Computed values

a-InGaZnO4 (cooling rate 3 K/ps), O atom (bonded to 1 In, 1 Ga and 2 Zn; 3.47 Å from the defect) at interstitial H (charge -1; as a hydroxyl; nearest metals Ga at 2.4 Å, Ga at 2.5 Å, Zn at 2.5 Å, Ga at 2.8 Å and In at 2.8 Å); r2SCAN meta-GGA (remark: such values missed their lab check; a learned potential made the glass; the structure isn't a minimum in HSE06; metals trap two of the electrons, and in HSE06 such forms are almost never as stable as charge +1; includes a lasting rearrangement of the glass); NQCC C_Q for ¹⁷O: 3.24 MHz; electric-field-gradient (EFG) asymmetry η: 0.40